{"compound": "LaB12", "space_group": "Fm-3m", "method": "PBE", "density of states N(E) averaged over approximately EF ± 0.4 eV [states/eV per atom]": 0.087}
{"compound": "L1₀-ordered AgAu", "method": "r2SCAN", "density of states N(E) averaged over approximately EF ± 0.4 eV [states/eV per atom]": 0.265}
{"compound": "ordered Sn0.125Ge0.875", "space_group": "P-43m", "method": "PBE", "density of states N(E) averaged over approximately EF ± 0.4 eV [states/eV per atom]": 0.064}
{"compound": "TiTa3Al2C2", "space_group": "P3m1", "system": "neutral Ta vacancy (site 2 of 3), 32-atom simulation cell", "method": "TPSS", "density of states N(E) averaged over approximately EF ± 0.4 eV [states/eV per atom]": 0.350}
{"compound": "ordered Hf0.6Zr0.4N", "space_group": "C2/m", "system": "O substitutional on N (site 2 of 3), 1-in-15 replacement", "method": "LDA", "density of states N(E) averaged over approximately EF ± 0.4 eV [states/eV per atom]": 0.318}
{"compound": "Hf3Nb2C5", "space_group": "R-3m", "method": "r2SCAN", "density of states N(E) averaged over approximately EF ± 0.4 eV [states/eV per atom]": 0.263}
{"compound": "SnGe10Si", "space_group": "Pm", "system": "neutral Ge vacancy (site 7 of 10), 24-atom simulation cell", "method": "PBEsol+D3(BJ)", "density of states N(E) averaged over approximately EF ± 0.4 eV [states/eV per atom]": 0.195}
{"compound": "NiAu", "space_group": "R-3m", "system": "neutral Ni vacancy, 32-atom simulation cell", "method": "PBE", "remark": "doubtful", "density of states N(E) averaged over approximately EF ± 0.4 eV [states/eV per atom]": 1.126, "DOS spin polarization near EF [%]": -53.63, "net spin magnetisation per cell [μ_B]": 6.721}
{"compound": "Hf2Ti6C5", "space_group": "R-3m", "method": "r2SCAN", "density of states N(E) averaged over approximately EF ± 0.4 eV [states/eV per atom]": 0.459, "ΔH_mix relative to Hf8C5 (R-3m) and Ti8C5 (R-3m) [meV/atom]": 20.01}
{"compound": "ordered In1.5Al1.5N2P", "space_group": "P3m1", "system": "Ge substitutional on Al (next to 3 N), doped with 16.7% germanium", "method": "PBE", "density of states N(E) averaged over approximately EF ± 0.4 eV [states/eV per atom]": 0.124}
{"compound": "1T-NbS2", "space_group": "P-3m1", "system": "ε_biaxial = +1%, strain plane (0001)", "method": "PBE+D3(BJ)", "density of states N(E) averaged over approximately EF ± 0.4 eV [states/eV per atom]": 0.513}
{"compound": "Pb2Ge5Si5", "space_group": "P3m1", "system": "neutral H interstitial, 36-atom cell", "method": "PBEsol", "density of states N(E) averaged over approximately EF ± 0.4 eV [states/eV per atom]": 0.151}
{"compound": "face-centered cubic Ac", "method": "PBEsol+SOC", "density of states N(E) averaged over approximately EF ± 0.4 eV [states/eV per atom]": 1.666}
{"compound": "NbSi3C4", "space_group": "P3m1", "system": "vanadium substitutional on Nb, 1-in-4 replacement", "method": "PBEsol", "density of states N(E) averaged over approximately EF ± 0.4 eV [states/eV per atom]": 0.233, "DOS spin polarization near EF [%]": -2.01, "net spin magnetisation per cell [μ_B]": 1.396, "maximum spin magnetic moment on a single atom [μ_B]": 0.463}
{"compound": "HfTiSi2", "space_group": "P21/m", "system": "Sc substituting for Hf, under -0.8% of biaxial strain in the (001) plane (on the ordered crystal's own axes), 12.5% Sc", "method": "PBE", "density of states N(E) averaged over approximately EF ± 0.4 eV [states/eV per atom]": 0.372}
{"compound": "B2 AlPd", "method": "vdW-DF-C09", "density of states N(E) averaged over approximately EF ± 0.4 eV [states/eV per atom]": 0.302}